First-principles data

Formula  Space group  Method  Hole mass (at 11° from a) [m_e]  Hole mass (at 11° from the normal to the ab plane) [m_e]  Hole mass (along b) [m_e]
Bi<sub>2</sub>WO<sub>10</sub>Te<sub>2</sub>  C2/c  r²SCAN+rVV10  1.3  1.9  3.6